We ran DFT-PBEsol on the (111) surface of Mn [Pm-3n] (6.6 Å film) (remark: doubtful) and found that its surface energy is 3.20 J m⁻².
We ran DFT-r2SCAN on the (10-10) surface of Ti2NbRu6Al3 [P-3m1] (7.4 Å film) and found that its surface energy is 2.88 J m⁻².
When the (1 1 0) surface of Nb1 Ru2 Zr1 [Fm-3m] (9.0 Å thin film) is calculated with rev-vdW-DF2 (remark: doubtful: it includes the strain energy of another functional's geometry), the surface energy is 2.14 J m⁻².
We ran DFT-PBEsol on the (10-10) surface of Ir1 Ni5 [P-62m] (3.8 Å thin film) and found that its surface energy is 2.53 J m⁻².
When the (100) surface of HfVGa [P4/nmm] (3.7 Å film) is calculated with DFT-r2SCAN, the surface energy is 2.27 J m⁻².
When the (1 0 0) surface of Br5 In1 Tl4 [I4/m] (10.3 Å thin film) is calculated with DFT (LDA) (remark: doubtful: it includes the strain energy of another functional's geometry), the surface energy is 0.17 J m⁻².
We ran MACE-MPA-0 (machine-learned potential) on the (1 1 0) surface of Ga1 Ir2 Zn1 [P4/mmm] (12.7 Å thin film) and found that its surface energy is 1.75 J m⁻².
We ran DFT-r2SCAN on the (0 0 1) surface of kullerudite (nickel diselenide) (7.3 Å thin film) and found that its surface energy is 0.49 J m⁻².
When the (1 0 0) surface of Ag2 Al6 Ga1 [C2/m] (16.9 Å thin film) is calculated with DFT-r2SCAN, the surface energy is 1.03 J m⁻².
We ran DFT-HSE06 on the (11-20) surface of C3 Hf2 N1 Ti2 [R-3m] (6.3 Å thin film) (remark: doubtful: it includes the strain energy of another functional's geometry) and found that its surface energy is 3.33 J m⁻².
We ran DFT (LDA) on the (0 1 0) surface of Ca1 P2 Sr1 Zn1 [Cmc2_1] (8.0 Å thin film) (remark: doubtful: it includes the strain energy of another functional's geometry) and found that its surface energy is 0.99 J m⁻².
We ran DFT-r2SCAN on the (10-10) surface of Sc4RuCu2Ga [R-3m] (6.6 Å film) and found that its surface energy is 1.70 J m⁻².
When the (100) surface of AgSnBi [I4mm] (8.4 Å film) is calculated with DFT-HSE06 (remark: doubtful: it includes the strain energy of another functional's geometry), the surface energy is 0.47 J m⁻².
When the (0 0 1) surface of Au8 Cu1 In2 [Immm] (11.8 Å thin film) is calculated with HISS (remark: doubtful: it includes the strain energy of another functional's geometry), the surface energy is 0.87 J m⁻².
When the (1 0 0) surface of Ga2 Hf1 Zr2 [P4/mbm] (7.2 Å thin film) is calculated with SevenNet-l3i5 (machine-learned potential), the surface energy is 1.63 J m⁻².
When the (10-10) surface of ScAgTe2 [P-3m1] (10.8 Å film) is calculated with DFT-r2SCAN, the surface energy is 0.48 J m⁻².
When the (11-20) surface of Au1 Ba2 I1 O2 [R-3m] (6.5 Å thin film) is calculated with MACE-MPA-0 (machine-learned potential), the surface energy is 0.46 J m⁻².
We ran LAK on the (0 1 0) surface of orthorhombic zinc germanium nitride (6.4 Å thin film) (remark: doubtful: it includes the strain energy of another functional's geometry) and found that its surface energy is 1.84 J m⁻².
We ran SevenNet-l3i5 (machine-learned potential) on the (100) surface of Ca2Zr3O8 [C2/m] (10.5 Å film) and found that its surface energy is 0.65 J m⁻².
We ran PBEsol+D3 on the (1 1 0) surface of Br1 Cu1 I2 [P2_1/m] (11.2 Å thin film) (remark: doubtful: it includes the strain energy of another functional's geometry) and found that its surface energy is 0.30 J m⁻².
When the (1 1 1) surface of La3 Sb1 [Pm-3m] (8.5 Å thin film) is calculated with DFT-HSE06 (remark: doubtful: it includes the strain energy of another functional's geometry), the surface energy is 0.76 J m⁻².
When the (001) surface of Li2TeS3 [P21/c] (7.7 Å film) is calculated with DFT (LDA) (remark: doubtful: it includes the strain energy of another functional's geometry), the surface energy is 0.46 J m⁻².
We ran PET-MAD-S 1.6 (machine-learned potential) on the (1 1 0) surface of Mo1 Ti5 [P-1] (5.3 Å thin film) and found that its surface energy is 2.44 J m⁻².
When the (100) surface of Zr4NS [I41md] (7.9 Å film) is calculated with HISS (remark: doubtful: it includes the strain energy of another functional's geometry), the surface energy is 1.70 J m⁻².